Calculated properties

crystal  space group  case  functional  remark  result
Cu2PSe4  I-42m  -  r2SCAN  -  D(E) averaged from about 0.4 eV below to about 0.4 eV above EF 0.657 states/eV per atom
Ni₂PtCoFe₂  P4mm  (110)-oriented surface, 3.6 Å film  HSE06  -  D(E) averaged from about 0.2 eV below to about 0.2 eV above EF 0.267 states/eV per atom; DOS spin polarization near EF -21.21 %; maximum spin magnetic moment on a single atom 3.299 Bohr magnetons
HfGeTe  -  (100)-oriented slab, about 10 Å thick  HSE06  -  calculated energy band gap 0.00 eV
Cu₂AuLa  R3m  (11-20)-oriented surface, 6.4 Å film  HSE06  doubtful: it includes the strain energy of another functional's geometry  surface energy σ 0.99 J m-2
HgCu₂SiTe₃S  Cm  -  PET-OMAD-S (machine-learned potential)  -  shear sound speed (polycrystalline) 1.863 km s⁻¹; Debye temperature from elastic wave velocities 212.5 K
Cu2CdGeS3Te  Cm  (010) surface, 15.8 Å film  PBEsol  -  VBM depth below vacuum 5.34 eV
Nb₂YO₆  C2/m  (010)-oriented surface, 5.7 Å film  PBEsol  -  calculated energy band gap 0.00 eV
Sr5Bi3  P63/mcm  Y substituting for Sr (3-fold site), 1 in 20  r2SCAN  -  D(E) averaged from about 0.4 eV below to about 0.4 eV above EF 0.281 states/eV per atom
InIr₂Zr  I4/mmm  substitutional Al impurity at the In site (AlIn), 1 in 8  r2SCAN  -  substitution energy E_sub -1.08 eV
RhTa₄  -  (110)-oriented slab, about 10 Å thick ({310} on the underlying cubic axes)  r2SCAN  -  D(E) averaged from about 0.2 eV below to about 0.2 eV above EF 1.149 states/eV per atom
GaZn₃Y₄  R-3m  -  r2SCAN  -  D(E) averaged from about 0.4 eV below to about 0.4 eV above EF 0.704 states/eV per atom
VAu6Cu  Pmmm  Ag substituting for Cu, 1 in 4  HSE12  -  D(E) averaged from about 0.4 eV below to about 0.4 eV above EF 0.286 states/eV per atom; total spin moment ms of the cell 0.000 Bohr magnetons; maximum spin magnetic moment on a single atom 2.636 Bohr magnetons
Zn₂AgZr  Fm-3m  -  rev-vdW-DF2  -  calculated energy band gap 0.00 eV
PtNiO2  -  (11-20) film, about 7 Å thick (on the ordered crystal's own axes), with Co for the outermost Ni  HSE06  -  D(E) averaged from about 0.2 eV below to about 0.2 eV above EF 0.248 states/eV per atom; DOS spin polarization near EF 88.65 %; maximum spin magnetic moment on a single atom 2.218 Bohr magnetons
In₂NAs  P1  neutral In-site vacancy (VIn) (site 6 of 6), 24-atom cell  r2SCAN  -  maximum displacement of a host atom from its unrelaxed position 0.455 angstrom
FeNb₃  P4/mmm  -  PBEsol  -  calculated energy band gap 0.00 eV
GaInSb₂  Pmn2₁  (110)-oriented surface, 8.7 Å film  PBEsol  -  VBM depth below vacuum 4.69 eV
sodium lanthanum titanate  R3  neutral Ti on the La site (TiLa), 40-atom cell  GW (G0W0 from r²SCAN)  -  calculated largest eigenvalue gap in the neighborhood of the Fermi level 2.500 eV; calculated occupied-unoccupied gap 1.710 eV
β-Mn-type Al₂Mo₃C  -  substitutional Hg impurity at the Al site (HgAl), 1 in 8  r2SCAN  -  substitution energy E_sub 1.12 eV
SnTi₃C  Pm-3m  -  HSEsol  -  D(E) averaged from about 0.4 eV below to about 0.4 eV above EF 0.770 states/eV per atom; elastic constant C11 144.2 GPa; elastic constant C12 192.9 GPa; elastic constant C44 11.53 GPa
cubic quadruple perovskite Mn₇CaO₁₂  -  neutral O-site vacancy (VO), 40-atom cell  PBEsol  not the ground state  D(E) averaged from about 0.4 eV below to about 0.4 eV above EF 0.384 states/eV per atom; DOS spin polarization near EF -3.66 %; total spin moment ms of the cell 53.2 Bohr magnetons; maximum spin magnetic moment on a single atom 3.608 Bohr magnetons
AlGa₅Sc₄  P4/m  -  v2-sregTM  -  D(E) averaged from about 0.4 eV below to about 0.4 eV above EF 0.471 states/eV per atom
Pd₅ZrSc₄  P4/mmm  (110)-oriented surface, 4.6 Å film  r2SCAN  -  surface energy σ 1.25 J m-2
ruthenium dinitride  Pnnm  -  N12  -  D(E) averaged from about 0.4 eV below to about 0.4 eV above EF 0.508 states/eV per atom
CuCoCl3Br  P1  -  r2SCAN  -  D(E) averaged from about 0.4 eV below to about 0.4 eV above EF 0.544 states/eV per atom; DOS spin polarization near EF -74.72 %; maximum spin magnetic moment on a single atom 2.648 Bohr magnetons
6R-tantalum disulfide  R3m  substitutional Te impurity at the Ta site (TeTa) (site 2 of 2), 1 in 8  HSE06  -  D(E) averaged from about 0.4 eV below to about 0.4 eV above EF 0.330 states/eV per atom
Cu₂AgCa₂  C2/c  (010)-oriented surface, 8.4 Å film  HSE06  doubtful: it includes the strain energy of another functional's geometry  surface energy σ 0.76 J m-2
Co3PdNi2  P3m1  (11-20) surface, 7.6 Å film  MACE-MPA-0 (machine-learned potential)  -  surface energy σ 2.13 J m-2
Al₂InP₂As  P6₃mc  (10-10)-oriented surface, 3.5 Å film  PBEsol+D3  -  electron affinity 3.21 eV
Sc2NiAl  P4/mmm  (110) surface, 11.3 Å film  PBEsol  -  electron work function 3.80 eV
scandium bromide  R-3  freestanding sheet, 2 layers  HSE06+D3  -  cleavage energy 0.14 J m-2
ScPd6Ge2  P-62m  -  r2SCAN  -  bulk modulus B 149 GPa